Au1 Pd1 (R-3m)
functional: DFT (LDA)
density of states within about 0.4 eV of the Fermi level: 0.770 states/eV per atom

Al2 C3 Ti4 W1 (R3m), neutral Al on the W site, supercell of 40 atoms
functional: hybrid DFT (HSE06)
density of states within about 0.4 eV of the Fermi level: 0.263 states/eV per atom

F3 Pd1 Tl1 (Pm-3m), In at the Tl position, 1 out of 8
functional: r2SCAN+SOC
density of states within about 0.4 eV of the Fermi level: 0.281 states/eV per atom

Au2 Ba1 Sb1 Sn1 (I-4m2)
functional: optB88-vdW
density of states within about 0.4 eV of the Fermi level: 0.397 states/eV per atom

CaMgAg6 (Pmm2), Au substituting for Ag (site 3 of 4), 1 in 24
functional: hybrid DFT (HSE06)
density of states within about 0.4 eV of the Fermi level: 0.258 states/eV per atom

Cu1 Nb1 Sn1 (Pnma)
functional: optB88-vdW
density of states within about 0.4 eV of the Fermi level: 0.340 states/eV per atom

Ge1 Ru1 Ti1 (Pnma), neutral Ge on the Ti site, supercell of 24 atoms
functional: DFT (r2SCAN)
density of states within about 0.4 eV of the Fermi level: 0.419 states/eV per atom

Ge1 Sc3 Te2 (C2/c), Si at the Ge position, 1 out of 6
functional: r2SCAN+rVV10
density of states within about 0.4 eV of the Fermi level: 0.381 states/eV per atom

Au1 Pd6 Pt1 (P4/mmm), Cu at the Pt position, 1 out of 4
functional: r2SCAN+rVV10
density of states within about 0.4 eV of the Fermi level: 1.398 states/eV per atom

A15 Nb$_3$Au, W at the Nb position, 1 out of 24
functional: hybrid DFT (HSE06)
remark: doubtful: the cells may differ in a second way, such as a distortion that only some of them made, so their differences needn't come from the stated change
density of states within about 0.4 eV of the Fermi level: 0.940 states/eV per atom

Al1 Co1 Ir1 Ti1 (P4mm)
functional: mBEEF
density of states within about 0.4 eV of the Fermi level: 0.729 states/eV per atom

Hf3 Se4 Te4 Ti1 (P3m1), Ta at the Hf position (next to 3 Se and 3 Te), 1 out of 9
functional: r2SCAN+D3(BJ)
density of states within about 0.4 eV of the Fermi level: 0.358 states/eV per atom

Zr2Ti2TeSe4S3 (Pm)
functional: rev-vdW-DF2
density of states within about 0.4 eV of the Fermi level: 0.292 states/eV per atom
energy of mixing from ZrTiSe2S2 and ZrTiTe2Se2 in the P2/m structure: 1.282 meV/atom

Hf1 N6 Nb1 Ti4 (Pm), Pb at the Ti position (site 4 of 4), 1 out of 8
functional: r2SCAN+SOC
density of states within about 0.4 eV of the Fermi level: 0.361 states/eV per atom

Ta3Mo2Cr3N4 (P4mm)
functional: DFT (PBEsol)
density of states within about 0.4 eV of the Fermi level: 0.377 states/eV per atom
spin polarisation near the Fermi level: 11.19 %
largest spin moment on one atom: 1.792 μB

ordered Hf$_2$In$_{0.5}$Ga$_{0.5}$ (P4/mcc)
functional: DFT (r2SCAN)
density of states within about 0.4 eV of the Fermi level: 0.941 states/eV per atom

Al3 Cu2 Sr1 (Cmcm), neutral B interstitial defect, supercell of 24 atoms
functional: r2SCAN+D3(BJ)-ATM+SOC
density of states within about 0.4 eV of the Fermi level: 0.304 states/eV per atom

LaPdGa (P-6m2), Al substituting for Ga, 1 in 12
functional: DFT (PBEsol)
density of states within about 0.4 eV of the Fermi level: 0.770 states/eV per atom

N1 Na3 (Pm-3m)
functional: vdW-DF-cx
density of states within about 0.4 eV of the Fermi level: 0.688 states/eV per atom

Al1 Ni6 Te2 (Cm), neutral Ni on the Te site (5-fold site), supercell of 36 atoms
functional: GAM
density of states within about 0.4 eV of the Fermi level: 0.994 states/eV per atom
spin polarisation near the Fermi level: -13.09 %
net spin moment of the cell: 1.442 μB
largest spin moment on one atom: 0.784 μB

Hf1 N6 Ta3 (P2$_1$/m), S at the N position (site 6 of 6), 1 out of 24
functional: rev-vdW-DF2
density of states within about 0.4 eV of the Fermi level: 0.230 states/eV per atom

Hf1 Ni1 Ru1 Si2 (I-4m2), neutral Ru on the Hf site, supercell of 25 atoms
functional: BEEF-vdW
density of states within about 0.4 eV of the Fermi level: 0.520 states/eV per atom

Al1 C3 Ti2 W2 (P6$_3$mc), Ta at the Ti position (6-fold site), doped with 25% tantalum
functional: DFT (r2SCAN)
density of states within about 0.4 eV of the Fermi level: 0.332 states/eV per atom

Zr3AlC2 MAX phase (P63/mmc), Y substituting for Zr (6-fold site), 1 in 18
functional: r2SCAN+SOC
density of states within about 0.4 eV of the Fermi level: 0.285 states/eV per atom